r²SCAN molecular dynamics run on pristine Si(100) in the p(2×2) buckled-dimer reconstruction after an uptake of 6.8 Cl atoms nm⁻², recoil ejection of SiCl from the surface, SiCl recoiling as a unit along the outward normal, bound to the surface by 3 Si–Si bonds, its Si initially 1.94 Å below the uppermost atom, 1.18 nm² supercell at 0 K (remark: this method missed its lab check on differences between elements' cohesive energies; the threshold for a recoil of one of its atoms alone could be quite different) finished: recoil energy threshold = 9.30 eV, ratio of threshold recoil energy to frozen-atom removal energy = 1.49
r²SCAN molecular dynamics run on rearranged form of amorphous SiO2 with OH, recoil ejection of H from the surface, T = 0 K, cell area A = 1.45 nm², outward recoil ⊥ surface, outermost H bound to 1 surface O (remark: not checked against measurements; a learned potential made the glass) finished: recoil energy threshold = 6.88 eV, ratio of threshold recoil energy to frozen-atom removal energy = 1.25